Simulation summary

Ni2MnO4 (space group Cmmm) was studied in r2SCAN+U, where its noncollinear stabilization energy relative to the most stable collinear configuration equals 0.0 meV per magnetic atom, its stabilisation energy of non-collinear magnetic order at fixed crystal structure equals 0.0 meV per magnetic atom, its noncoplanar stabilization energy relative to the most stable coplanar or collinear spin configuration equals 0.0 meV per magnetic atom, its E(trial's own order) − E(lowest order found, collinear or not) equals 1.7 meV per magnetic atom, its net magnetic moment per magnetic atom with unconstrained spin directions equals 0.00 μ_B and its magnetisation with non-collinear order allowed equals 0.00 T.